| Formula | Case | Functional | Remark | Energy of the initial state relative to the neutral site alone and H2S in the gas [eV] | Energy of the transition state relative to the neutral site alone and H2S in the gas [eV] | Energy of the final state relative to the neutral site alone and H2S in the gas [eV] |
|---|---|---|---|---|---|---|
| O vacancy near the Si(001)/SiO$_{2}$ boundary (model no. 2) | 1.4 Å into the Si from interface 1, total charge 0, reaction: Si-Si + H2S → Si-SH + H-Si | HSE06 hybrid DFT | one path at one site in one model; may include a change elsewhere in the stack; not checked against measurements | 1.15 | 2.34 | 0.6 |